{"formula": "KNi₂GeP", "sg": "P2₁/m, #11", "xc": "r2SCAN", "total magnetic moment per atom [μB/atom]": 0.00}